First-principles data

LaMnSiF (space group P4/nmm) | r2SCAN | mass per unit volume 5.48 g/cm³ | formation energy ΔEcp relative to the most competing phases 2 meV per atom | cohesive energy 5.09 eV atom⁻¹ | Fermi-level density of states 0.08 per eV per atom
NdMnSiF (space group P4/nmm) | r2SCAN (remark: 4f moments left out) | magnetization M 0.00 Bohr magnetons per atom
Mn₆Co₄Al₅ (space group I4/mmm) | r2SCAN | Fermi-level density of states 0.33 per eV per atom
Mn₅Ir₂PtTe₂ (space group P4/nmm) | r2SCAN | magnetization M 0.00 Bohr magnetons per atom